{"compound": "C16H16O2S", "space_group": "P-1", "method": "r2SCAN+rVV10", "number of 3p electrons per sulfur atom in filled states": 3.9, "band center ε_3p − E_VBM of occupied S states [eV]": -2.67}
{"compound": "HgCu2I3Cl", "space_group": "Cm", "method": "r2SCAN+rVV10", "number of 3d electrons per copper atom in filled states": 9.8, "band center ε_3d − E_VBM of occupied Cu states [eV]": -1.27, "number of 5d electrons per mercury atom in filled states": 10, "band center ε_5d − E_VBM of occupied Hg states [eV]": -7.28, "number of 5p electrons per iodine atom in filled states": 5.4, "band center ε_5p − E_VBM of occupied I states [eV]": -3.21}
{"compound": "Zn2Pd2LaCa", "space_group": "P-3m1", "method": "r²SCAN", "number of 3d electrons per zinc atom in filled states": 10, "Zn 3d-band center vs. E_F (occupied states) [eV]": -7.42}
{"compound": "PtLa2BaO5", "space_group": "P4/mbm", "method": "r²SCAN", "number of 5p electrons per barium atom in filled states": 5.9, "band center ε_5p − E_VBM of occupied Ba states [eV]": -12.26, "number of 5d electrons per lanthanum atom in filled states": 1.2, "band center ε_5d − E_VBM of occupied La states [eV]": -3.28, "number of 4f electrons per lanthanum atom in filled states": 0.2, "band center ε_4f − E_VBM of occupied La states [eV]": -2.29}
{"compound": "Pt2EuCeGe4", "space_group": "Amm2", "method": "r²SCAN", "number of 4p electrons per germanium atom in filled states": 2.7, "Ge 4p-band center vs. E_F (occupied states) [eV]": -3.43}
{"compound": "KAcC2N4", "space_group": "I422", "method": "r²SCAN", "number of 3p electrons per potassium atom in filled states": 5.9, "band center ε_3p − E_VBM of occupied K states [eV]": -12.13, "number of 6d electrons per actinium atom in filled states": 1.1, "band center ε_6d − E_VBM of occupied Ac states [eV]": -3.18, "number of 5f electrons per actinium atom in filled states": 0.4, "band center ε_5f − E_VBM of occupied Ac states [eV]": -2.75}
{"compound": "FeSO4·2H2O", "space_group": "Pccn", "method": "r2SCAN+U", "number of 2p electrons per oxygen atom in filled states": 5.0, "band center ε_2p − E_VBM of occupied O states [eV]": -4.93}
{"compound": "In5CuS8", "space_group": "C2", "method": "r²SCAN", "number of 3d electrons per copper atom in filled states": 9.7, "band center ε_3d − E_VBM of occupied Cu states [eV]": -1.16, "number of 5s electrons per indium atom in filled states": 1.0, "band center ε_5s − E_VBM of occupied In states [eV]": -6.99, "number of 5p electrons per indium atom in filled states": 1.5, "number of 3p electrons per sulfur atom in filled states": 4.7}